Simulation summary

Compound; Space group; Case; Method; Remark; Result
antifluorite sodium selenide; -; Ca incorporated on the Na sublattice (Ca_{Na}), Δμ at the growth limit of lowest defect ΔH_f; r2SCAN+rVV10 with HSE06 band edges; -; formation energy with Fermi level in mid gap -0.54 eV
fcc platinum; -; diffusion of the Cr_{Pt}-Vac_{Pt} complex; r2SCAN meta-GGA; In r2SCAN the guest polarises the host, so that the supercell has 14 Bohr magnetons at the lowest form, and 8 at the saddle; "migration barrier (in all three dimensions) 1.28 eV; top of the highest hop in which the guest moves 1.12 eV; activation energy of diffusion 1.82 eV; vacancy formation energy 0.58 eV; solute-vacancy binding energy (positive if they attract) 0.04 eV"
chalcopyrite copper gallium diselenide; -; Se-on-Ga antisite defect (Se_{Ga}); HSE06 hybrid DFT; -; emission width at 300 K (electron capture at charge 0) 0.30 eV
AcCl3; P63/m; interstitial Cu; r2SCAN+rVV10 with HSE06 band edges; further charges may be stable; "unpaired electrons (charge +2) 1; unpaired electrons (charge +1) 0.00; unpaired electrons (charge -1) 0.00"
Bi4As2S3; P-3m1, trigonal; (0001) surface, S-terminated, with Bi beneath; r2SCAN+rVV10; -; "cleavage energy 18.8 meV/Å²; tensile surface stress averaged over directions 0.2 N/m"
ScInO3; R-3, rhombohedral; O self-interstitial (O_{i}); r2SCAN with HSE06 band edges; -; "transition level above valence band (+2/+1) 0.45 eV; transition level below conduction band (+2/+1) 4.42 eV; transition level above valence band (+1/0) 0.94 eV; transition level below conduction band (+1/0) 3.93 eV; transition level above valence band (0/-2) 3.03 eV; transition level below conduction band (0/-2) 1.84 eV"
Ti2VO5; C2/c, monoclinic; (100) surface, VO-terminated, with O beneath and, on the other side, O-terminated, with Ti beneath; r2SCAN+U; -; "mean surface energy 1.29 J/m²; mean tensile surface stress averaged over directions 1.0 N/m"
Y2Mo3O12; Pba2; Mg on Y's site, site 4c at 0.19 0.5 0.47, in the growth that favours it most; r2SCAN with HSE06 band edges; -; "formation energy with Fermi level at valence band top (charge +1) 1.42 eV; formation energy with Fermi level at valence band top (charge 0) 2.51 eV; formation energy with Fermi level at valence band top (charge -1) 3.96 eV"
hexagonal barium zirconium selenide; -; neutral vacant Ba site (Vac_{Ba}), Ba-rich conditions; r2SCAN+rVV10; Another defect let the crystal relax to a form that is 21 meV per atom lower, so the crystal is unstable at 0 K, and these numbers are for the undistorted form; defect formation energy 6.59 eV
monoclinic zirconia; -; Pd_{i} migration, charge state 0; HSE06 hybrid DFT; this method missed its lab check; migration barrier (within the (1 0 0) plane) 2.23 eV
rutile titanium dioxide; -; Mg–H defect pair (Mg_{Ti}–H_{i}); r2SCAN meta-GGA; sensitive to the host's soft mode; binding energy (positive if they attract) (Mg_Ti(-2) + H_i(+1) → Mg_Ti–H_i(-1)) 0.10 eV
LuGa2; Imma, orthorhombic; (001) surface, terminated by 2 Ga, with Lu beneath; r2SCAN meta-GGA; -; outer atoms move out from slab middle (Ga) -0.07 Å